According to HSE06 on r2SCAN+rVV10 geometries, a 5-layer stack of H-MoTe2 in AbA BcB AbA CaC AbA stacking (stacking sequence read from the bottom up, capital letters denote anions) (remark: not checked against measurements) has a CBM energy at 0.60 of the distance from Γ to K, referenced to the top-surface vacuum level of -3.808 eV, a wavefunction weight on layer 1 from the bottom at the conduction band edge Ec of 4 %, a wavefunction weight on layer 2 from the bottom at the conduction band edge Ec of 12 %, a wavefunction weight on layer 3 from the bottom at the conduction band edge Ec of 30 %, a wavefunction weight on layer 4 from the bottom at the conduction band edge Ec of 41 % and a wavefunction weight on layer 5 from the bottom at the conduction band edge Ec of 13 %.

At the r2SCAN+rVV10 level, a 5-layer stack of MoSe2 in AbA BcB AbA BcB CaC stacking (sites lettered from the bottom, anions in capitals) (remark: not checked against measurements) shows a CBM energy at 0.56 of the distance from Γ to K, referenced to the top-surface vacuum level of -4.197 eV, a wavefunction weight on layer 1 from the bottom at the conduction band edge Ec of 10 %, a wavefunction weight on layer 2 from the bottom at the conduction band edge Ec of 25 %, a wavefunction weight on layer 3 from the bottom at the conduction band edge Ec of 40 %, a wavefunction weight on layer 4 from the bottom at the conduction band edge Ec of 21 % and a wavefunction weight on layer 5 from the bottom at the conduction band edge Ec of 5 %.